Y2CoSe (space group Cmcm); r2SCAN meta-GGA; ρ_calc: 5.75 g/cm³; decomposition energy (negative if stable): 27 meV/atom; cohesive energy of the solid: 4.94 eV per atom; DOS at E_F: 0.40 per eV per atom